When a neutral F interstitial defect (F(i)) in Ge1 Hf2 O8 Ti1 in P2/m, #10 (24-atom cell) is calculated with r²SCAN, the total magnetic moment per cell is 1 μB and the maximum site-projected spin moment is 0.344 μB. We ran DFT-LDA on Ag1 In1 Mg2 Te4 in I-42m, #121 and found that its computed largest eigenvalue gap in the neighborhood of the Fermi level is 0.896 eV and its computed highest occupied to lowest unoccupied eigenvalue gap is 0.896 eV. We ran PET-OMAD-S (machine-learned potential) on Sr2Cu in I4/mmm and found that its shear modulus (VRH average) is 12.07 GPa, its modulus of elasticity (Hill average) is 30.29 GPa, its C11 is 48.57 GPa, its C12 is 8.95 GPa, its C13 is 8.66 GPa and its C33 is 37.26 GPa. When a neutral Ir-on-Hf antisite defect (Ir(Hf)) (14-fold site) in Hf6 Ir1 Sb2 in P31m, #157 (27-atom cell, from the pure elements) is calculated with r²SCAN, the formation energy is 1.13 eV. We ran GGA-PBEsol on the (10-10) surface of Ba2 S3 Sr1 in P-3m1, #164 (3.8 Å film) and found that its ionization potential (IP) is 3.46 eV. We ran r²SCAN on a neutral Ca-on-Sb antisite defect (Ca(Sb)) in calcium pyroantimonate in Fd-3m, #227 (44-atom cell) (remark: doubtful) and found that its computed highest occupied to lowest unoccupied eigenvalue gap is 0.000 eV. When a Mg-for-Cu substitution (Mg(Cu)) in Cu1 H2 K1 in I-42d, #122 (1 in 8) is calculated with DFT-LDA (remark: doubtful), the total magnetic moment per cell is 0.011 μB and the maximum site-projected spin moment is 0.000 μB. When MgCd3S3Se in Pm is calculated with r²SCAN, the computed largest eigenvalue gap in the neighborhood of the Fermi level is 1.757 eV and the computed highest occupied to lowest unoccupied eigenvalue gap is 1.757 eV. When neutral interstitial Ta (Ta(i)) in Hf3 Se8 Ta1 in P-3m1, #164 (36-atom cell) is calculated with HSE06+D3(BJ), the DOS near E_F (about ±0.4 eV) is 0.319 states/eV per atom. We ran HSE on Ag5 Al3 in P-4m2, #115 and found that its DOS near E_F (about ±0.4 eV) is 0.214 states/eV per atom. We ran HSE03 on a Cl-for-B substitution (Cl(B)) in dinickel boride in I4/mcm, #140 (1 in 8) and found that its DOS near E_F (about ±0.4 eV) is 0.349 states/eV per atom. We ran r²SCAN on a neutral missing Al atom (v(Al)) in manganese aluminum germanide in Pnma, #62 (24-atom cell, from the pure elements) (remark: doubtful: the cells may be in different spin or electronic states, so their differences needn't come from the stated change) and found that its formation energy is 2.11 eV. When a Pd-for-Ni substitution (Pd(Ni)) (5-fold site) in Ni2 Si3 Ti1 in I4/mmm, #139 (1 in 16) is calculated with HSE, the DOS near E_F (about ±0.4 eV) is 0.318 states/eV per atom. When the (010) surface of Ba1 Ir2 Sn2 in Fddd, #70 (5.8 Å film) is calculated with r²SCAN, the vacuum work function is 3.76 eV. We ran DFT-LDA on CoIn5 in I4/mcm and found that its DOS near E_F (about ±0.4 eV) is 0.510 states/eV per atom. When the (001) surface of Ge1 Mn1 Ni1 in Pnma, #62 (7.0 Å film) is calculated with HSE, the net magnetic moment μ is 1.27 Bohr magnetons per atom.